DFT results

Calculations on the reaction Mo(CO)6 → MoC6O6(NH2)* (in which the surface's Si-N bond parts, with what it took from the surface in brackets) at a full inhibitor layer of butyltrihydroxysilane (bound by Si(nBu)(OH)3 + NH2* → SiC4H11O3* + NH3; 3.4 per nm²), less one molecule per cell, on a-Si3N4 with 4.3 NH2/nm² and 4.3 NH/nm² (1.16 nm² surface unit cell, gas-phase pressure of 10 Pa) with transition-state theory on r2SCAN+rVV10 (remark: not checked against measurements; its edge-sharing tetrahedra may be unusually reactive; one patch of a glass that a learned potential made; the reference layer relaxed to a lower form; the slab has a lower form; with estimated vibrations) yield a log10(ν / s⁻¹) of the reaction out of the adsorbed state at 250 °C of 12.2 and a common logarithm of the forward reaction rate coefficient (per second, from the adsorbed state) at 250 °C of -8.3.
Calculations on the isolated neutral B–B diatomic system (pair energy minus the sum of the isolated-atom energies, lowest state found) with scalar-relativistic Hartree-Fock (remark: not checked against measurements) yield a V(r = 0.6 Å) of 54.55 eV, a V(r = 0.7 Å) of 36.33 eV, a V(r = 0.8 Å) of 24.07 eV, a V(r = 0.9 Å) of 15.46 eV, a V(r = 1 Å) of 8.009 eV and a V(r = 1.1 Å) of 2.912 eV.
Calculations on an O atom (bonded to 1 In and 2 Ga at 1.84 to 2.15 Å) in amorphous In-Ga oxide (In:Ga = 1:2) (defect-free, quenched sample 1) with DFT-r2SCAN (remark: such values missed their lab check; a learned potential made the glass) yield a ¹⁷O quadrupole coupling constant (C_Q) of 4.97 MHz and an electric-field-gradient (EFG) asymmetry η of 0.84.
With PBE0-D3(BJ)/SMD//B3LYP-D4 with no outer waters and a literature proton hydration energy, we obtain for the aqueous-phase deprotonation [Ce(C5H7O2)(H2O)7]²⁺ → [Ce(C5H7O2)(OH)(H2O)5]⁺ + H⁺ + H2O (ligand, in any protonation state: acetylacetonate) (remark: the same calculation in ωB97M-V/SMD missed its lab check; the method's mean absolute error on like measurements is 4.1 log units) a pK_a at 25 °C of 12.2.
With transition-state theory on rev-vdW-DF2//r2SCAN+rVV10, we obtain for (cyclopentadienyl)tris(dimethylamido)hafnium adsorbed on a-Si2N2O (NH2: 1.7 nm⁻², OH: 3.4 nm⁻², NH: 3.4 nm⁻²) (1.18 nm² surface unit cell, gas-phase pressure of 10 Pa) (remark: not checked against measurements; one patch of a glass that a learned potential made; the slab has a lower form) a log10 of the equilibrium site occupancy (fraction of sites) by the intact molecule at 250 °C, neglecting reactions of -7.9.
Calculations on the reaction Ru(tmm)(CO)3 → Ru(tmm)(CO)2* + CO (Ru(tmm)(CO)3 = tricarbonyl(trimethylenemethane)ruthenium) at a full inhibitor layer of butylphosphonic acid (bound by BuPO3H2 + OH* → PC4H10O3* + H2O; 1.4 per nm²) on amorphous WO3 with 4.1 OH/nm² (model of the native oxide on W) (supercell area of 1.46 nm²) with rev-vdW-DF2//r2SCAN+rVV10 (remark: not checked against measurements; an unconfirmed saddle; one patch of a glass that a learned potential made) yield an energy of the transition state with respect to the separated reactants of 1.16 eV, a reaction barrier from the adsorbed state of 1.79 eV and a TS energy on the inhibited surface relative to that on the uninhibited surface, each at its best site of 0.10 eV.
With ωB97M-V//ωB97X-D3(BJ) (ωB97X-V for some structures), we obtain for the gas-phase oxidative addition MoCp(CO)(NO) + CH3OH → MoH(CH3O)Cp(CO)(NO) an Eckart-barrier tunneling enhancement factor at the highest saddle point at 100 °C of 0.88, an Eckart-barrier tunneling enhancement factor at the highest saddle point at 200 °C of 0.87, an Eckart-barrier tunneling enhancement factor at the highest saddle point at 300 °C of 0.87 and an Eckart-barrier tunneling enhancement factor at the highest saddle point at 400 °C of 0.87.
Calculations on the conversion of acac* and O* into CH3C(O)CC(CH3)O* and OH* over Mo(110) (acac: acetylacetonate) with r2SCAN+rVV10//rev-vdW-DF2 (remark: not checked against measurements) yield a ΔE_r (each adsorbed species calculated separately) of 0.63 eV.